Compound; Symmetry; Functional; Energy release (−ΔE) on reactive uptake of O2 [eV per molecule]; O2 mass uptake (step 1) [%]
MgNiSi; Pnma; r2SCAN; 11.21; 14.4